Task: estimate the PBEsol on HSE06 geometries result for the point defect Ag$_\text{i}$ in α-quartz SiO$_{2}$ (q = +2, S = 1/2, approximately C2 symmetry).
Answer: total spin population on the Ag atoms 0.42 electrons, total spin population on the O atoms 0.58 electrons and total spin population on the Si atoms 0.00 electrons

Task: estimate the DFT-HSE06 result for the point defect Ag$_\text{Si}$ in diamond cubic Si (space group Fd$\bar{3}$m, #227) (q = -2, S = 1/2, approximately C1 symmetry).
Answer: total spin population on the Ag atoms 0.17 electrons and total spin population on the Si atoms 0.83 electrons